First-principles data

Compound  Symmetry  System  Theory  Remark  Result
Al₂PdNi  #4  -  DFT (LDA)  -  electronic density of states near the Fermi level (within about 0.4 eV) 0.338 states/eV per atom
Pb₃NiSr  #107  -  DFT-r2SCAN  -  computed VBM–CBM gap 0.00 eV
InPdZr₆  #139  (100) surface, 6.6 Å slab  DFT-HSE06  doubtful: it includes the strain energy of another functional's geometry  surface formation energy 1.64 J/m2
ZrSb  Cmcm  -  DFT-r2SCAN  -  a 3.845 Å; unit cell dimension b 10.49 Å; unit-cell edge length c 14.13 Å
Ni₄Cr  #87  (001) surface, 5.2 Å slab  PBEsol+DMFT  -  largest long-lived d-shell local moment in the paramagnetic state 4.508 Bohr magnetons; max. d-shell μ_inst 4.570 Bohr magnetons
Ni₃RhRu  #8  -  DFT-PBEsol  -  average volume per atom 11.6 Å³/atom
Cr9Li2Si16  C2  middle pair  DFT (LDA)  doubtful: the moment doesn't fit the electron count, so bands are partly filled on this k-mesh  total magnetic moment per cell 1.772 Bohr magnetons; maximum site-projected spin moment 0.225 Bohr magnetons
NbAsO₅  #85  (100) surface, 6.6 Å slab  DFT-r2SCAN  -  EA 5.21 eV
Ga₂Zn₃Se₆  #146  neutral Ga vacancy (V_Ga) (site 2 of 2), calculated in a cell of 44 atoms  DFT-PBEsol  doubtful: the moment doesn't fit the electron count, so bands are partly filled on this k-mesh  total magnetic moment per cell 1.255 Bohr magnetons; maximum site-projected spin moment 0.210 Bohr magnetons
Na3InCl6  R3  neutral In-on-Na antisite (site 3 of 3), 30-atom cell  DSH  -  computed maximum gap around the Fermi energy 4.863 eV; computed gap between the highest occupied and lowest unoccupied levels 4.863 eV
pyrite-type PbO2  Pa-3  Te substituting for Pb, 1 in 8  DFT-r2SCAN  -  a 5.386 Å; average nearest-neighbor distance at the 6-coordinate dopant site 1.964 Å; per-atom volume change ΔV/V0 0.987 %
SnMg₂SiAs₄  #82  (100) surface, 12.0 Å slab  DFT (LDA)  doubtful: it includes the strain energy of another functional's geometry  surface formation energy 0.86 J/m2
WFe2Al  P4/mmm  (110) surface, 8.1 Å film  DFT-HSE06  -  computed VBM–CBM gap 0.00 eV
Zr2SeTe3  Pm  sheet, 1 layer  rev-vdW-DF2  -  enthalpy of formation -0.91 eV atom⁻¹
ScFrSe₂  #194  (112̄0) surface, 8.0 Å slab  DFT-r2SCAN  -  computed VBM–CBM gap 2.15 eV
Ge₂SeO₃  #4  -  DFT-r2SCAN  -  enthalpy of formation -1.34 eV atom⁻¹